Simulation summary

Q: What does rev-vdW-DF2 give for CH2OH adsorbed on Mo(110) precovered with 2.3 acac per nm² (1.75 nm² cell, acac: acetylacetonate) (remark: the layer has a lower arrangement that the search missed)?
A: The shortest bond from adsorbate C to surface Mo is 2.29 Å, the shortest bond from adsorbate O to surface Mo is 2.32 Å, the longest C-H bond length within the adsorbate is 1.13 Å, the C-O bond length within the adsorbate is 1.48 Å and the O-H bond length within the adsorbate is 0.98 Å.